Simulation summary

Calculations on the potassium actinium tin selenide KAcSn2Se4 [I4/mmm] with PET-MAD-S 1.6 (machine-learned potential) yield a ΔHf of -1.2 eV atom⁻¹.

With DFT (r2SCAN), we obtain for Al5NP3Sb [Cm] a ΔHf of -0.6 eV atom⁻¹.

With DFT (PBEsol), we obtain for the indium gallium arsenide InGa2As3 [Pmm2] a ΔHf of -0.3 eV atom⁻¹.

With MACE-MPA-0 (machine-learned potential), we obtain for ordered Ba0.5Sr0.5O [P4/mmm] a ΔHf of -2.7 eV atom⁻¹.

With PET-OMAD-S (machine-learned potential), we obtain for the mercury lead sulfide HgPbS [Pmn21] a ΔHf of -0.3 eV atom⁻¹.

With SCAN+rVV10, we obtain for the calcium cadmium tungsten oxide Ca2CdWO6 [R3] a ΔHf of -2.7 eV atom⁻¹.

Calculations on SrCa2LaNi [P4/mmm] with DFT (r2SCAN) yield a ΔHf of -0.1 eV atom⁻¹.

With PET-OMat-S (machine-learned potential), we obtain for chromium tetraphosphide [Immm] a ΔHf of 0.1 eV atom⁻¹.

Calculations on Ga3BN2P2 [P3m1] with DFT (r2SCAN) yield a ΔHf of -0.3 eV atom⁻¹.

With PET-OMat-S (machine-learned potential), we obtain for BaAg2Sn3 [P6/mmm] a ΔHf of -0.3 eV atom⁻¹.

Calculations on CdHgTeSe [Cm] with DFT (LDA) yield a ΔHf of -0.3 eV atom⁻¹.

With DFT (LDA), we obtain for ordered Sn0.5Ge0.5As [I-42d] a ΔHf of 0.1 eV atom⁻¹.

Calculations on the silver titanium sulfide Ag2TiS3 [Cc] with PET-OMAD-S (machine-learned potential) yield a ΔHf of -0.6 eV atom⁻¹.

With PET-OMat-S (machine-learned potential), we obtain for FePb2 [I4/mcm] a ΔHf of 0.3 eV atom⁻¹.

With PET-OMat-S (machine-learned potential), we obtain for Hf4Zr2TiCrN4 [Imm2] a ΔHf of -1.1 eV atom⁻¹.

Calculations on MgZn4Se4Te [Cm] with r²SCAN+D3(BJ)-ATM (remark: doubtful: it includes the strain energy of another functional's geometry) yield a ΔHf of -0.9 eV atom⁻¹.

With WC, we obtain for NaPtO6I [P312] a ΔHf of -0.8 eV atom⁻¹.

Calculations on Mg3ZnO4 [R-3m] with hybrid DFT (HSE06) (remark: doubtful: it includes the strain energy of another functional's geometry) yield a ΔHf of -2.5 eV atom⁻¹.

Calculations on Ca4P2IBr [P2/m] with DFT (PBEsol) yield a ΔHf of -1.6 eV atom⁻¹.

With DFT (r2SCAN), we obtain for the hafnium nickel silicide HfNiSi4 [R-3m] a ΔHf of -0.3 eV atom⁻¹.

With DFT (PBEsol), we obtain for Al2PBi [Pmc21] a ΔHf of -0.2 eV atom⁻¹.

With optB86b-vdW, we obtain for In3Al3P5Bi [P3m1] (remark: doubtful: it includes the strain energy of another functional's geometry) a ΔHf of -0.3 eV atom⁻¹.

With DFT (r2SCAN), we obtain for Mn2CoB2 [Cmmm] a ΔHf of -0.4 eV atom⁻¹.

Calculations on InGe [P4/mmm] with AM05 yield a ΔHf of 0.2 eV atom⁻¹.

With DFT (LDA), we obtain for CuSiS3 [C2/m] (remark: doubtful: it includes the strain energy of another functional's geometry) a ΔHf of -0.5 eV atom⁻¹.

With SCAN+rVV10, we obtain for ZnCd4SSe4 [Imm2] a ΔHf of -0.7 eV atom⁻¹.

Calculations on ScInNb2S8 [P2] with MACE-MPA-0+D3(BJ) (machine-learned potential) yield a ΔHf of -1.0 eV atom⁻¹.

Calculations on In2AlGaP2Sb2 [Pm] with revTPSS yield a ΔHf of -0.1 eV atom⁻¹.

With DFT (r2SCAN), we obtain for Cu2Si [Immm] a ΔHf of 0.0 eV atom⁻¹.

With DFT (PBEsol), we obtain for In5P2As2Sb [Cm] a ΔHf of -0.2 eV atom⁻¹.

Calculations on Pb3Zn2STe4 [Cm] with DFT (PBEsol) yield a ΔHf of -0.3 eV atom⁻¹.

With r²SCAN+rVV10, we obtain for HfNbSe3Te [P3m1] a ΔHf of -1.1 eV atom⁻¹.